Within r²SCAN, tetragonal Pb$_2$Ni$_2$Sr (I4/mmm) is found to have a theoretical density of 8.901 g/cm³, an average nearest-neighbor distance of 2.773 Å, a unit-cell edge length a of 4.572 Å, a cell length c of 11.06 Å and a mean distance between the lead site and the 4 closest atoms of 2.569 Å. tetragonal ordered TiCuGe$_{0.5}$Si$_{0.5}$Sb (P$\bar{4}$m2) was studied in r²SCAN, where its theoretical density equals 6.957 g/cm³, its average nearest-neighbor distance equals 2.652 Å, its unit-cell edge length a equals 3.698 Å, its cell length c equals 9.896 Å and its mean distance between the titanium site and the 8 closest atoms equals 2.770 Å. Within GGA-PBEsol, hexagonal PdUGe (P$\bar{6}$2m) is found to have a theoretical density of 12.29 g/cm³, an average nearest-neighbor distance of 2.731 Å, a unit-cell edge length a of 6.878 Å, a cell length c of 4.127 Å and a mean distance between the germanium site and the 12 closest atoms of 2.978 Å. tetragonal Pd$_9$CoMn$_2$ (I4/mmm) (I4/mmm-ordered, unlike-pair fraction 67%) was studied in GGA-PBEsol, where its theoretical density equals 11.05 g/cm³, its average nearest-neighbor distance equals 2.699 Å, its unit-cell edge length a equals 5.418 Å and its cell length c equals 23.07 Å. tetragonal RhThAs (P$\bar{4}$2m) was studied in r²SCAN, where its theoretical density equals 9.743 g/cm³, its average nearest-neighbor distance equals 2.738 Å, its unit-cell edge length a equals 6.749 Å and its cell length c equals 6.133 Å. Within r²SCAN, hexagonal Rh$_3$Ti (P6$_3$/mmc) is found to have a theoretical density of 10.59 g/cm³, an average nearest-neighbor distance of 2.678 Å, a unit-cell edge length a of 5.459 Å, a cell length c of 4.334 Å and a mean distance between the titanium site and the 12 closest atoms of 2.706 Å. Measurements on Rh3Ti (Pm-3m) find a density of 10.51 g/cm³. Cd₅Zn₃K₂P₂As₄ (Fmm2) was studied in HSE, where its theoretical density equals 5.069 g/cm³, its average nearest-neighbor distance equals 2.730 Å, its unit-cell edge length a equals 8.638 Å, its length of lattice vector b equals 8.754 Å, its cell length c equals 20.76 Å and its mean distance between the potassium site and the 20 closest atoms equals 3.996 Å. tetragonal NiMo$_4$Ti$_5$ (P4/mmm) was studied in r²SCAN, where its theoretical density equals 7.406 g/cm³, its average nearest-neighbor distance equals 2.696 Å, its unit-cell edge length a equals 3.134 Å, its cell length c equals 15.57 Å and its mean distance between the nickel site and the 8 closest atoms equals 2.664 Å. Within r²SCAN, monoclinic SnHfSr$_2$O$_6$ (C2/m) is found to have a theoretical density of 7.015 g/cm³, an average nearest-neighbor distance of 2.154 Å, a unit-cell edge length a of 9.944 Å, a length of lattice vector b of 5.752 Å, a cell length c of 5.779 Å and an interaxial angle β in the conventional cell of 125.5 degrees. Within r²SCAN, hexagonal ordered Hf$_3$Ga$_{0.5}$Al$_{0.5}$ (P$\bar{6}$m2) is found to have a theoretical density of 12.12 g/cm³, an average nearest-neighbor distance of 2.993 Å, a unit-cell edge length a of 6.103 Å, a cell length c of 4.962 Å and a mean distance between the hafnium site and the 12 closest atoms of 3.051 Å. MgSc2S4 (Fd-3m) (+3% uniaxial strain along [001]) was studied in GGA-PBEsol, where its theoretical density equals 2.703 g/cm³, its average nearest-neighbor distance equals 2.479 Å, its shortest center-to-vertex distance in the Sc coordination polyhedron equals 2.561 Å, its longest Sc–neighbour distance in the first coordination sphere equals 2.585 Å and its average strain perpendicular to the loading direction equals -1.212 %. tetragonal RhRb$_3$O$_4$ (I4/mmm) was studied in r²SCAN, where its theoretical density equals 4.479 g/cm³, its average nearest-neighbor distance equals 2.252 Å, its unit-cell edge length a equals 6.547 Å, its cell length c equals 7.323 Å and its d$_{avg}$ (Rb site to first-shell neighbours) equals 2.945 Å.